First-principles data

HSE06 run on diamond cubic Si in Fd-3m, Sn-C pair (Sn_{Si}–C_{Si}), global-minimum configuration found for each charge state finished: ΔEf (q = 0) at a hydrostatic volume change ΔV/V0 = -1.5% = -120 meV, ΔEf (q = 0) at a hydrostatic volume change ΔV/V0 = +1.5% = 115 meV, formation energy relative to the unstrained crystal at -2% biaxial strain in the (001) plane, most stable orientation, defect charge 0 = -207 meV, formation energy relative to the unstrained crystal at +2% biaxial strain in the (001) plane, most stable orientation, defect charge 0 = 186 meV, E_form(ε = -1%) − E_form(ε = 0), uniaxial σ ∥ [110], q = 0, lowest-energy orientation = -54 meV, E_form(ε = +1%) − E_form(ε = 0), uniaxial σ ∥ [110], q = 0, lowest-energy orientation = 38 meV
RPBE + dilute-defect thermodynamics run on Al3 Zr4 in P6/mmm, Al vacancy (V_{Al}) (remark: the same calculation in r2SCAN missed its lab check on diffusion in compounds) finished: Arrhenius formation energy at 300 °C at exact stoichiometry = 1.91 eV, Arrhenius formation energy at 300 °C in Al-rich material (0.2 at.% excess Al) = 2.72 eV, Arrhenius formation energy at 300 °C in Zr-rich material (0.2 at.% excess Zr) = 1.09 eV